DFT results

[r2SCAN] hexagonal ZrIr3B4 (P63/m): Fermi-level DOS projected onto Zr 4d orbitals (per eV per Zr atom) = 0.64, Fermi-level DOS projected onto Ir 5d orbitals (per eV per Ir atom) = 0.34, Fermi-level DOS projected onto B 2p orbitals (per eV per B atom) = 0.16
[r²SCAN+rVV10] trigonal LaY2Se3 (P-3m1): ρλ product along the least favorable axis = 15.0 ×10⁻¹⁶ Ω m²
[r2SCAN] monoclinic Ba2Pt6ZnGe (C2/m): minimum Pt–Ge interatomic distance = 2.46 Å, minimum Pt–Zn interatomic distance = 2.58 Å, minimum Ba–Pt interatomic distance = 3.22 Å
[r2SCAN] orthorhombic Mo2RhPt5 (Amm2): unscreened plasma frequency = 4.10 eV, r.m.s. Fermi speed = 3.99 ×10⁵ m/s, product of electrical resistivity ρ and carrier mean free path λ = 13.4 ×10⁻¹⁶ Ω m², plasma frequency along the direction where it is lowest = 2.52 eV, largest intraband plasma frequency = 4.70 eV, figure of merit ρλ along the optimal transport axis = 10.5 ×10⁻¹⁶ Ω m²
[r²SCAN+rVV10] monoclinic SrSbAs (P21/m): average Bader volume per Sr atom = 19.6 Å3, average Bader volume per Sb atom = 35.2 Å3, average Bader volume per As atom = 30.9 Å3
[r2SCAN] monoclinic Sc2Co2Sn (C2/c): magnetic moment = 0.00 μ_B/atom
[r²SCAN+U] triclinic ScU3O10 (P-1): ⟨q_Bader⟩(Sc) = 2.16 e, ⟨q_Bader⟩(U) = 3.02 e, ⟨q_Bader⟩(O) = -1.12 e
[r2SCAN] tetragonal Cs8Ta6O19 (I4/m): shear modulus = 8.4 GPa, Young's modulus = 22.9 GPa, Poisson's ratio σ = 0.36, density ρ = 5.87 g cm⁻³, B = 25.3 GPa, A^U = 0.59
[r2SCAN] orthorhombic NiPd3Sb2 (Ibam): minimum Ni–Sb interatomic distance = 2.60 Å, minimum Pd–Sb interatomic distance = 2.66 Å
[r²SCAN+rVV10] orthorhombic La2ZnS4 (Pnma): electron band mass = 1.20 m_e
[r2SCAN] Ta2VGa2 (P4/mbm): n(Ga 4p) per atom summed over filled states = 2.4, centroid of the occupied Ga 4p PDOS (E_F = 0) = -3.25 eV
[r²SCAN+rVV10] GaSbS (Cmc21): Fermi-level DOS projected onto Ga 4s orbitals (per eV per Ga atom) = 0.006, Fermi-level DOS projected onto Ga 4p orbitals (per eV per Ga atom) = 0.019, Fermi-level DOS projected onto Sb 5s orbitals (per eV per Sb atom) = 0.047, Fermi-level DOS projected onto Sb 5p orbitals (per eV per Sb atom) = 0.33, Fermi-level DOS projected onto S 3p orbitals (per eV per S atom) = 0.015
[r2SCAN] La2Pt3 (Fdd2): Fermi-level DOS projected onto La 5d orbitals (per eV per La atom) = 0.53, Fermi-level DOS projected onto La 4f orbitals (per eV per La atom) = 0.051, Fermi-level DOS projected onto Pt 5d orbitals (per eV per Pt atom) = 0.16
[r2SCAN] monoclinic AgCrTiS4 (P2/m): calculated E_gap = 0.46 eV
[r2SCAN] trigonal BaIr2P2 (P3221): electron band mass = 0.51 m_e
[r2SCAN] orthorhombic Ti3TaMn4 (Pmmm): 44 component of the elastic stiffness tensor in Voigt notation = 96.6 GPa, 55 component of the elastic stiffness tensor in Voigt notation = 57.2 GPa, 66 component of the elastic stiffness tensor in Voigt notation = 58.2 GPa
[r²SCAN shifted to the HSE06 gap] rhombohedral CsNa2NpF6 (R3): n_⊥c (λ = 589 nm) = 1.52, refractive index at 589 nm for light polarized along c = 1.53
[r2SCAN] Zr6RuZn (I4/mmm): 450 nm reflectance = 52 %, 550 nm reflectance = 61 %, 633 nm reflectance = 62 %, 650 nm reflectance = 62 %
[r²SCAN+rVV10] (C2H10N2)Br2 (C2/m): hole effective mass at 5 degrees from the crystallographic a direction = 4.4 m_e, b-axis hole effective mass = 5.8 m_e, effective hole mass along a direction tilted 5° from the normal to the a–b plane = 7.3 m_e
[r2SCAN] triclinic K6Pb2O5 (P-1): ratio of bulk to shear moduli (K/G) = 1.77, longitudinal wave velocity = 3.31 km s⁻¹, v_t = 1.88 km s⁻¹, average sound speed v_avg = 2.09 km s⁻¹, Debye temperature θ_D = 219 K, κ_min = 0.49 W/m·K
[r2SCAN] monoclinic Y2Ir2Si2C (C2/m), Mössbauer hyperfine parameters of 193Ir: chemical isomer shift of Ir relative to iridium metal = 0.54 mm/s
[r²SCAN+rVV10] triclinic C26H48Cl2P2Pd (P1): shear modulus = 5.6 GPa, Young's modulus = 14.6 GPa, Poisson's ratio σ = 0.30, density ρ = 1.50 g cm⁻³, B = 12.3 GPa, A^U = 0.60
[r2SCAN] tetragonal Sr5Au4Sn (P4/mmm): reflectance trough wavelength = 450 nm, reflectivity at the bottom of the spectral dip = 24 %
[HSE06] orthorhombic Rb2PtS2 (Immm): calculated direct band gap = 3.05 eV, calculated fundamental gap including spin–orbit effects = 2.43 eV, calculated lowest direct energy gap with spin–orbit effects = 3.03 eV
[r2SCAN] orthorhombic SrCaCuO3 (Imm2): minimum Cu–O interatomic distance = 1.92 Å, minimum Ca–O interatomic distance = 2.39 Å, minimum Sr–O interatomic distance = 2.42 Å
[r²SCAN + spin-orbit coupling] trigonal ordered Cs0.5Rb0.5TlTe (P-3m1): VB spin splitting = 0.00 meV, spin-splitting coefficient α_VB = 0.00 eV Å, conduction-band spin splitting = 0.00 meV, spin-splitting parameter α of the conduction band = 0.00 eV Å
[r²SCAN+rVV10] monoclinic KTaOBr4 (C2): m_h* (DOS) = 4.8 m_e, 300 K effective density of valence-band states N_V = 2.6e+20 cm⁻³, splitting of the top two valence bands = 0.03 eV
[r²SCAN+rVV10] monoclinic K3GeSe3 (C2/m): energy above the convex hull = 0.0 meV atom⁻¹, cohesive energy = 3.30 eV/atom, density ρ = 3.29 g cm⁻³; vs measured: K3GeSe3 (phase not stated): density = 3.21 g/cm³ (single crystal, calculated from X-ray cell)
[r2SCAN] tetragonal MgZr12Al3 (P4/mmm): calculated E_gap = 0.00 eV
[r2SCAN] MnFe3Al2 (Cmmm): 44 component of the elastic stiffness tensor in Voigt notation = 72.4 GPa, 55 component of the elastic stiffness tensor in Voigt notation = 136 GPa, 66 component of the elastic stiffness tensor in Voigt notation = 145 GPa
[r2SCAN] Y2MgRh4Ge3 (P-4m2): CIELAB lightness L* = 76, CIE 1976 a* coordinate = -2, CIELAB b* (+ yellow, − blue) = -2, chroma in the CIE L*a*b* colour space = 3
[r2SCAN] Ca3Ni4Ge2 (C2/m): 44 component of the elastic stiffness tensor in Voigt notation = 55.4 GPa, 55 component of the elastic stiffness tensor in Voigt notation = 18.2 GPa, 66 component of the elastic stiffness tensor in Voigt notation = 26.4 GPa, 15 component of the elastic stiffness tensor in Voigt notation = -8.2 GPa, 25 component of the elastic stiffness tensor in Voigt notation = 8.5 GPa, 35 component of the elastic stiffness tensor in Voigt notation = 8.6 GPa